Simulation summary

| Formula | Space group | Case | Method | Remark | Result |
|---|---|---|---|---|---|
| monoclinic ZrO2 | - | (Mg_Zr + H_i) complex, charge 0, spin 1/2, about C1 symmetry, nucleus: Zr with 7 O at 2.08 to 2.19 Å, 2.08 Å from the atom with the most spin | r²SCAN on HSE06 geometries | this charge is never the stable one | ⁹¹Zr quadrupole coupling constant CQ -36.3 MHz; local spin population from Voronoi analysis -0.019 electrons |
| m-ZrO2 (001) slab in vacuum (P21/c, 6 cation layers) | - | 2×1 cell, bare, doped with 1 La for Zr and 1 interstitial H per 54 Å² cell, dopants in the middle layers | r²SCAN+rVV10 | not checked against measurements | mean CN_eff(La) 7.2; ⟨d_bond⟩ of La 2.418 Å; average net Bader charge per La atom 2.16 e; distance between the closest pair of La and H atoms 2.79 Å; mean bond-vector change far from the dopant atoms 0.07 Å |
| (101)-oriented α-cristobalite SiO2 with a single-silanol surface concentration of 4.9 × 10¹⁴ cm⁻² | - | O atom (in C4H12NO3Si; bonded to 2 O) of the adsorbed product of the step O-SiH2(NEt2)* + O3 → O-SiH(NEt2)(OOOH)* (earlier: SiH2(NEt2)2 binds at O-H and loses NEt2 as HNEt2), coverage 0.61 per nm² | r²SCAN ΔSCF on r²SCAN+rVV10 geometries | its lab check passed, but had no case like this; the product may have lower forms; less sure, as electrons probably drifted into a level that the hole pulls down | EB(O 1s) (adsorbate-free surface E_vac = 0, calibrated to one experimental line) 540.93 eV; O 1s chemical shift referenced to the substrate's own O 1s line 2.96 eV; final-state term of ΔEB(O 1s) relative to the substrate peak -0.57 eV |
| W diffusion along the coincidence interface of Ru(0001) with Ti-terminated TiN(111) | - | matched at 16:13 surface cells, rotated by 13.9°, TiN strained by 0.3% and 0.3% | RPBE | the same calculation in r2SCAN missed its lab check; an idealized interface | Q along [2-1-10] (formation + migration) 4.11 eV; Q along [01-10] (formation + migration) 4.11 eV; activation energy difference relative to bulk diffusion, along the easiest direction -0.79 eV; minimum Qgb plus segregation energy, relative to lattice diffusion -0.89 eV |
| N_O+F near the a-SiO2/a-InGaZnO4 interface (model 2) | - | 1.5 Å into the amorphous InGaZnO4 from interface 1 | HSE06 | one site in one model; the defect moves or rebonds away from this site; its depth differs with its charge | Hirshfeld spin on the main spin-bearing atom, N, q = +3 0.56 μB |
| intermediate in the gas-phase exchange of ligands between VOCl3 and Al(C2H5)3 to give VO(C2H5)Cl2 and Al(C2H5)2Cl | - | singlet, whose only reacting bonds are the old V-Cl and the new V-C | ωB97X-D3(BJ) | - | S_rel (298 K, 1 bar, separated reactants as zero) -192.5 J/(mol K); length of the extra oxygen-aluminum bond connecting the two reaction partners 1.83 Å; bond order (Mayer) of the additional O···Al bonding interaction between the reactants 0.69; Hirshfeld charge of the first reactant fragment -0.29 e |
| Cd-substituted GaP (F-43m, Ga-site dopant fraction 6.25%, dopant concentration 1.5×10²¹ cm⁻³) | - | periodic array of neutral dopants, at the undoped r2SCAN lattice | r2SCAN | not checked against measurements | Δ(E_VBM − EF) on switching on spin-orbit coupling for the pristine host in the rigid-band approximation (RBA) at the same p-type carrier density 0.027 eV |
| Nb(110) bearing 3.3 terrace F per nm² | - | etch step *NbF + *F → NbF2(g) (the Nb is an adatom, and takes F from the terrace), 1.23 nm² cell | r²SCAN+rVV10 | - | Bader atomic charge of the reacting niobium atom in the transition-state structure 0.53 e; Bader atomic charge of the reacting fluorine atom in the transition-state structure -0.81 e |
| interstitial F in amorphous Ga-Zn oxide (Ga:Zn = 5:1) | - | - | HSE06 (relaxed in HSE06) | a learned potential made the glass; not checked against measurements; a lower hop is often missed; one hop doesn't show how mobile it is | spread (standard deviation) across sites of the lowest one-hop diffusion barrier of F, charge -1 0.34 eV |
| single Pd adatom on a bare TiO2 anatase (101) slab | - | - | PBEsol | the same calculation in r2SCAN+rVV10 missed its lab check on barriers | minimum activation energy for surface diffusion by hopping 0.594 eV; adatom migration barrier for hopping in the second most favourable direction 0.673 eV |
| amorphous In-Zn oxide (In:Zn = 5:1) | - | O atom (bonded to 4 In; 3.44 Å from the defect) at interstitial H (charge -1; as a hydroxyl; nearest metals Zn at 2.6 Å, In at 2.6 Å, In at 2.7 Å, In at 2.8 Å and In at 2.8 Å) | LAK on r²SCAN geometries | such values missed their lab check; a learned potential made the glass; it may ionize in a larger cell; metals trap two of the electrons, and in HSE06 such forms are almost never as stable as charge +1; includes a lasting rearrangement of the glass | C_Q(¹⁷O) -3.84 MHz |
| a shorted capacitor of wurtzite ZnO (0001) between Ti-ended TiN(111) electrodes | - | 8 cation planes thick, rock-salt TiN strained to fit the film, single domain | HSE06 band edges on the r²SCAN+rVV10 line-up | this method missed its lab check; an interface reacted; sensitive to the k-mesh; carriers spilled into the film in r2SCAN+rVV10, so barriers and fields reflect a pinned band edge, not the interface | conduction-band offset from the electrode Fermi level (P away from the interface) -0.78 eV; n-type Schottky barrier with polarisation pointing towards the interface -0.27 eV; depth of the valence-band maximum below the electrode Fermi level (P away from the interface) 3.32 eV; Φp (P pointing toward the interface) 2.82 eV |
| wurtzite GaN containing 16.7 at.% indium relative to total cations | - | (0001) film at +1% biaxial strain, one quasi-random Ga40In8N48 cell, uniform polarization reversal through the layered hexagonal structure | PBEsol | not checked against measurements | transition-state energy for polarization switching, relative to the initial polar state 481.8 meV per formula unit; energy difference between the reversed and initial states at fixed dopant positions 0.1 meV per formula unit; Ps along c (ΔP/2) 124.7 μC/cm2 |
| hexagonal La2O3 | - | (Zr_La + H_i) complex, charge +2, C1 symmetry, local vibrational mode: the 3rd highest of 3 found about its light atoms, a bend or wag of H across its bond to O | RPBE at r²SCAN's lattice | the structure may be metastable in r2SCAN; further local modes may be missing | mode frequency (harmonic) 893 cm^-1 |
| bare molybdenum (110) substrate | - | band of the C-H stretch of CH3 bonded to Al and Mo (the higher in wavenumber of 2 such; one mode per cell) at the reacting site after the step AlHMe2 → AlMe2* + H*, 1.1 nm² cell | r²SCAN+rVV10 | the product may have lower forms | d_avg of the bonds involved in the stretching mode 1.096 Å; Cartesian force constant of the bonded pair projected onto the bond axis 29.9 eV/Å² |
| diamond(100)-(2×1), with one H on each dimer atom, after replacing 7.9 H per nm² by F | - | reaction H(surface) + HF(g) → F(surface) + H2(g), 1.01 nm² cell | r²SCAN+rVV10 | this method missed its lab check on metals | mean ΔE_rxn from zero up to this coverage 0.72 eV; mean differential reaction energy over the coverage step from 4.0 per nm² to this coverage 0.78 eV |
| amorphous In-Ga-Zn oxide (In:Ga:Zn = 1:2:1) | - | Ga atom (with a share of the trapped electrons; neighbours O at 1.88, 1.90 and 1.93 Å; nearest metal In at 2.70 Å; 1.42 Å from the defect) at an O vacancy (charge 0; the missing O was bonded to 1 In and 3 Ga; nearest metals Ga at 1.4 Å, In at 2.0 Å, Ga at 2.3 Å, Ga at 2.6 Å and Ga at 3.5 Å) | r2SCAN | not checked against measurements; a learned potential made the glass; with the core hole its sign may differ | initial-state Ga 1s core-level binding energy shift relative to the Ga average in the defect-free film 0.21 eV; initial-state Ga 1s core-level shift (CLS) from the same atom's binding energy in the pristine structure 0.00 eV |
| rhodium interstitial in amorphous Nb2O5 | - | charge +3, Fermi level at mid-gap, mean over cells' lowest sites | HSE06 on r²SCAN geometries | not checked against measurements; a learned potential made the glass | insertion energy relative to an isolated Rh atom -5.68 eV |
| gas-phase conversion of AlCl3 to Al(PH2)Cl2 via protonolysis by PH3 with release of HCl | - | - | PW6B95-D3(BJ)//ωB97X-D3(BJ) | - | 298 K reaction enthalpy 97.7 kJ mol⁻¹ |
| MgO | Fm-3m | N on O's site next to interstitial H, charge -1, spin 1/2, about Cs symmetry, nucleus: H with 4 Mg at 1.85 to 1.88 Å and 4 O at 1.91 to 1.98 Å, part of the defect and with the most spin | PBEsol on HSE06 geometries | this charge is never the stable one | ¹H isotropic hyperfine coupling constant 1043 MHz; axial component b of the ¹H hyperfine tensor (with A∥ = a + 2b) 1.37 MHz; local spin population from Voronoi analysis 0.456 electrons |
| hydroxylated α-Al2O3(0001) surface bearing 15.3 bridging OH per nm² | - | reaction O-SiH2(NHtBu)* + H2O → O-SiH2(OH)* + tBuNH2 (co-reactant's ligand exchange; following O-H* + SiH2(NHtBu)2 → O-SiH2(NHtBu)* + tBuNH2; the grafted Si is bonded to one O of the surface), 1.37 nm² cell | HSE06-D3(BJ)//r²SCAN+rVV10 | - | calculated energy gap of the unreacted thin slab including surface states 5.49 eV; pre-reaction HOMO level of the slab relative to E_vac -6.22 eV; pre-reaction slab LUMO (vs. vacuum) -0.74 eV; calculated thin-slab band gap with surface states for the product surface after any gaseous product has desorbed 5.97 eV; post-reaction HOMO level of the slab relative to E_vac (any gaseous by-product removed) -6.92 eV; energy of the slab's lowest unoccupied state relative to the vacuum level after reaction and removal of any gas-phase product -0.95 eV |
| the gas-phase protolysis PtF6 + CH3SH → Pt(CH3S)F5 + HF | - | - | PBE0-D3(BJ) on a saddle from the learned potential OrbMol-v2 | not checked against measurements; DFT didn't confirm this saddle; strong spin-orbit coupling is left out | ZPE-uncorrected energy of TS 1 of 2 relative to separated reactants, triplet path -177.2 kJ mol⁻¹ |
| wurtzite AlN | - | (Li_Al + Si_Al) complex, in its lowest form at each charge | r2SCAN | not checked against measurements | lowest diagonal component of the elastic dipole tensor in its principal axes, for charge state -1 and a Fermi level at the valence band edge (positive if it swells the crystal) -7.9 eV; middle eigenvalue of the elastic dipole tensor, charge state -1, EF at the valence band maximum (positive for lattice expansion) 2.5 eV; highest principal component of the elastic dipole tensor, P_max (charge state -1, Fermi level at the valence band maximum, positive for expansion of the host) 4.4 eV |
| H/Si(100)-(2×1) at 1 ML coverage (one H on each dimerized Si) | - | band of the C-C stretch of CH bonded to two C (mixed with the bend of CH bonded to two C; the 3rd highest in wavenumber of 4 such; one mode per cell) at the reacting site after the step Si-H* + SiPh(OMe)3 → Si-SiPh(OMe)2* + MeOH, 1.2 nm² cell | PBEsol | not checked against measurements; the product may have lower forms | IR intensity per cell with the field normal to the surface 0.8 km/mol |